Calculated properties

Compound & Space group & Case & Theory & Remark & Result \\
\hline
Co2GeSi & R3 & neutral Ge vacancy (site 2 of 2), 32-atom cell, from the pure elements & GGA-PBEsol & doubtful & E_form 1.96 eV \\
monoclinic Zr3TiTe12 & No. 8 & - & PET-OMat-S (machine-learned potential) & doubtful: it includes the strain energy of another functional's geometry & formation energy per atom -0.66 eV per atom \\
rhombohedral Ti2Fe3Sb2 & No. 160 & - & HSE & - & calculated widest DOS gap near the Fermi level EF 1.732 eV; calculated gap between the highest occupied and lowest unoccupied levels 1.732 eV \\
hexagonal BaCaAs2 & No. 187 & (11-20) surface, 7.1-Å-thick slab & HISS+SOC & doubtful: the cells may differ in a second way, such as a distortion that only some of them made, so their differences needn't come from the stated change & IP 2.95 eV \\
monoclinic Si2OSe3 & No. 12 & - & r²SCAN & doubtful: it includes the strain energy of another functional's geometry & formation energy per atom -0.97 eV per atom \\
trigonal Hf2Zr3N4 & No. 164 & neutral Zr vacancy (3-fold site), vs. pure elements, 36 atoms/cell & GGA-PBEsol & - & E_form 3.46 eV \\
rhombohedral Sr2LaRh & No. 160 & (11-20) surface, 10.4-Å-thick slab & r²SCAN & - & calculated electronic band gap 0.00 eV \\
monoclinic Ga4SiGeO2 & No. 5 & - & r²SCAN & - & crystal density 5.085 g/cm^3; average nearest-neighbor distance ⟨dNN⟩ 2.152 Å; average nearest-neighbor distance around Si (CN = 4) 2.370 Å; average nearest-neighbor distance around Ge (CN = 4) 2.398 Å \\
triclinic ZnFePO5 & No. 2 & Sb atom occupying a P lattice site, 1/4 substitution & GGA-PBEsol & - & energy of substitution 4.71 eV \\
trigonal Cs2PuCl6 & No. 164 & - & GGA-PBEsol & - & calculated widest DOS gap near the Fermi level EF 0.348 eV; calculated gap between the highest occupied and lowest unoccupied levels 0.348 eV \\
monoclinic Ca7CuPt2O12 & No. 5 & N atom occupying an O lattice site (site 3 of 6), 1/24 substitution & r2SCAN+D3(BJ) & - & total spin magnetic moment of the cell 1 μ_B; largest local magnetic moment (spin contribution) 0.623 μ_B \\
trigonal Sr2TeBr2 & No. 164 & (11-20) surface, 4.7-Å-thick slab & WC & - & calculated min. direct gap 3.324 eV \\
Pt4SSe3Te4 & Pm & neutral Se vacancy (site 2 of 3), 24-atom cell, from the pure elements & MACE-MPA-0 (machine-learned potential) & doubtful: it includes the strain energy of another functional's geometry & E_form 1.20 eV \\
CsCl-type NpAs & - & - & MACE-MPA-0 (machine-learned potential) & - & G_Hill 12.99 GPa; Hill Young's modulus EH 37.15 GPa; c11 95.62 GPa; c12 83.45 GPa; c44 21.47 GPa; Poisson's ratio (Hill) 0.429 \\
Ca2Ga2O5 & Ima2 & Se substituting for O (6-fold site), 1 in 20 & DFT-LDA & doubtful: it includes the strain energy of another functional's geometry & energy of substitution 5.92 eV \\
monoclinic Zr2Co12GaSi6 & No. 6 & near configuration & MACE-MPA-0 (machine-learned potential) & - & pair binding energy (negative = bound) 0.396 eV \\
trigonal Cd6S5Se & No. 157 & neutral S vacancy (site 2 of 2), cell size N_atoms = 36 & r²SCAN & - & mean radial shift ⟨Δr⟩ of the defect's first neighbours (negative if inward) -0.414 Å; maximum change in position of a host atom 0.459 Å \\
TiIr2RhAl4 & R-3m & (11-20) surface, 8.5 Å film & r²SCAN & not the ground state & E_surf 1.70 J/m^2 \\
tetragonal NaLiRaSnSe4 & No. 82 & - & GGA-PBEsol & - & formation energy per atom -1.12 eV per atom \\
tetragonal WRu3CoSi5 & No. 99 & - & GGA-PBEsol & - & c33 441.5 GPa; c44 72.56 GPa; Poisson's ratio (Hill) 0.351; polycrystalline longitudinal sound velocity 6.322 km/s; transverse acoustic velocity vT in polycrystalline form 3.026 km/s; elastic Debye temperature θD 439.1 K \\
tetragonal Ca2MgZnN & No. 123 & - & DFT-LDA & - & near-Fermi-level density of states (DOS, window half-width ≈ 0.4 eV) 0.582 states/eV per atom \\
tetragonal CoNi2Cu & No. 123 & Pd atom occupying a Cu lattice site, 1/8 substitution & r²SCAN & - & near-Fermi-level density of states (DOS, window half-width ≈ 0.4 eV) 0.843 states/eV per atom; spin polarization P close to the Fermi level -65.54 %; total spin magnetic moment of the cell 25.14 μ_B; largest local magnetic moment (spin contribution) 2.026 μ_B \\
rhombohedral CoNiSn4 & No. 166 & (11-20) surface, 4.3-Å-thick slab & DFT-LDA & doubtful: it includes the strain energy of another functional's geometry & E_surf 1.05 J/m^2 \\
Bi3InSe6 & Cmc21 & (100) surface, 11.5 Å film & PBEsol+D3(BJ) & doubtful: it includes the strain energy of another functional's geometry & E_surf 0.81 J/m^2 \\